DFT results

r2SCAN gives silicon nitride in P6_3/m (β-Si3N4 structure, uniaxial compression along [2-1-10], all other stress components relaxed) (remark: the structure may change to another form before the highest stress) a Si-N bond length (most elongated or least shortened bond) under a compressive strain of 18.5% of 1.772 angstrom, a Si-N bond length (most elongated or least shortened bond) under a compressive strain of 19% of 1.772 angstrom, a Si-N bond length (most elongated or least shortened bond) under a compressive strain of 20% of 1.775 angstrom, a Si-N bond length (most elongated or least shortened bond) under a compressive strain of 22% of 1.781 angstrom, a Si-N bond length (most elongated or least shortened bond) under a compressive strain of 24% of 1.787 angstrom and a Si-N bond length (most elongated or least shortened bond) under a compressive strain of 25% of 1.792 angstrom.